DFT results

With TASK, we obtain for AgPd2W (P4/mmm) (at 16 GPa) a computed VBM–CBM gap of 0.00 eV.

With r²SCAN, we obtain for Ga4PbSr2Zn3 (P-4m2) (-0.8% uniaxial strain along [110]) a computed VBM–CBM gap of 0.00 eV.

Calculations on InMg2NaSe4 (C2) with r2SCANh yield a computed VBM–CBM gap of 2.76 eV.

Calculations on As3Ti2Y (I4/mmm) (on the lattice of YSc2As3) with PBEsol yield a computed VBM–CBM gap of 0.00 eV.

With DD-r2SCANH, we obtain for alpha-tetrathiafulvalene (C6H4S4) (P21/c) (at 2 GPa) a computed VBM–CBM gap of 2.61 eV.

Calculations on LaO6Pb2Ta (R-3) with DD-r2SCANH yield a computed VBM–CBM gap of 4.46 eV.

With r2SCAN0, we obtain for AlGa2N4Sc (Pm) (+6.75% shear strain between [100] and [010]) a computed VBM–CBM gap of 4.83 eV.

Calculations on HgLi2Se3SiTe (P1) (P1 order with 50% unlike pairs) with HSE06 yield a computed VBM–CBM gap of 1.73 eV.

With HSE06+D3(BJ), we obtain for S2Ta (Fmm2) (on the lattice of TaSe2) a computed VBM–CBM gap of 0.00 eV.

In experiments on O4Sn3 (phase not stated), the optical gap is 2.73 eV (microwave-hydrothermal flower-like microspheres). With HSE06, we obtain for O4Sn3 (Pbam) a computed VBM–CBM gap of 1.68 eV.

Calculations on CaINSr (R-3m) with r²SCAN yield a computed VBM–CBM gap of 2.48 eV.

With HSE06, we obtain for CaIn5O8 (F-43m) (at 5 GPa) a computed VBM–CBM gap of 0.00 eV.

With HSE06+D3, we obtain for C2N2Te (Cmce) (at 1.5 GPa) a computed VBM–CBM gap of 4.03 eV.

Calculations on hexagonal F6MnRb2 (spins alternating (0001) planes) with PBEsol yield a computed VBM–CBM gap of 2.56 eV.

Calculations on Ag3As2Ce (P-3m1) (on the lattice of CeAg3Sb2) with r2SCAN+SOC yield a computed VBM–CBM gap of 0.00 eV.

Calculations on Al6IrSm (P4/mmm) with PBEsol+SOC (remark: not the ground state) yield a computed VBM–CBM gap of 0.00 eV.

Calculations on CaGa2Sb (P4/mmm) with PBEsol yield a computed VBM–CBM gap of 0.00 eV.

With LDA, we obtain for RuTa (P4/mmm) (-0.5% biaxial strain in the (100) plane) a computed VBM–CBM gap of 0.00 eV.

When unstrained MgO (Fm-3m) is measured, the band gap is 7.8 eV (direct). With MVS, we obtain for MgO (R3m) (on the lattice of ZnO) a computed VBM–CBM gap of 4.64 eV.

With HSE12s, we obtain for CCdMnTi2 (I4/mmm) (on the lattice of Sc2MnCdC) a computed VBM–CBM gap of 0.00 eV.

Calculations on Al3As4Ga4N3 (Imm2) (+2% biaxial strain in the (010) plane) with LDA yield a computed VBM–CBM gap of 0.00 eV.

With M08-HX, we obtain for GeSc4Se7 (P-3m1) (+0.75% uniaxial strain along [11-20]) a computed VBM–CBM gap of 3.60 eV.

Calculations on HfO4Zr (Cmmm) (+0.75% shear strain between [100] and [001]) with PBEsol yield a computed VBM–CBM gap of 3.61 eV.

Calculations on WC-type TeZr (+2.4% uniaxial strain along [11-20]) with HSE06 yield a computed VBM–CBM gap of 0.00 eV.